{"formula": "hexagonal FePd (iron palladium)", "sg": "P6_3/mmc, #194", "case": "-1% biaxial strain in the (0001) plane", "xc": "SevenNet-l3i5 (machine-learned potential)", "ΔE vs. the undeformed cell [meV/atom]": 2.119, "average in-plane stress (σxx + σyy)/2 (tensile > 0) [GPa]": -2.521}
{"formula": "B20 iron monosilicide", "case": "-0.5% biaxial strain in the (111) plane", "xc": "CHGNet 0.3.0 (machine-learned potential)", "ΔE vs. the undeformed cell [meV/atom]": 0.288, "average in-plane stress (σxx + σyy)/2 (tensile > 0) [GPa]": -0.871}
{"formula": "orthorhombic LaYCuO4", "sg": "Aem2, #39", "case": "-2.4% biaxial strain in the (010) plane", "xc": "MACE-MPA-0 (machine-learned potential)", "ΔE vs. the undeformed cell [meV/atom]": 11.12, "average in-plane stress (σxx + σyy)/2 (tensile > 0) [GPa]": -5.667}
{"formula": "tetragonal Na4LiBr5", "sg": "I4/mmm, #139", "case": "-1% uniaxial strain along [001]", "xc": "PBE", "ΔE vs. the undeformed cell [meV/atom]": 0.297, "uniaxial tensile stress (negative in compression) [GPa]": -0.368}
{"formula": "HfZr3O8", "sg": "P1", "case": "-1.5% uniaxial strain along [001]", "xc": "PBE", "ΔE vs. the undeformed cell [meV/atom]": 1.799, "uniaxial tensile stress (negative in compression) [GPa]": -2.836}
{"formula": "orthorhombic TiWSi4", "sg": "Amm2, #38", "case": "-2.4% uniaxial strain along [001]", "xc": "MACE-MPA-0 (machine-learned potential)", "remark": "doubtful: it relaxed to a cell whose proportions differ from the given one's by over 8%", "ΔE vs. the undeformed cell [meV/atom]": 3.068, "uniaxial tensile stress (negative in compression) [GPa]": -3.055}
{"formula": "trigonal MgHgSe2", "sg": "P3m1, #156", "case": "-2.25% uniaxial strain along [1-100]", "xc": "SevenNet-l3i5 (machine-learned potential)", "ΔE vs. the undeformed cell [meV/atom]": 1.825, "uniaxial tensile stress (negative in compression) [GPa]": -0.875}
{"formula": "monoclinic Y2GeSiO7", "sg": "Cm, #8", "case": "+1.5% biaxial strain in the (010) plane, other dimensions held", "xc": "PBE", "ΔE vs. the undeformed cell [meV/atom]": 5.416, "average in-plane stress (σxx + σyy)/2 (tensile > 0) [GPa]": 4.389}